trigonal OsPbBaO₆ (P312), neutral Pb self-interstitial (Pbᵢ), 27-atom cell, chemical potentials of the pure elements; mBEEF; formation enthalpy 0.14 eV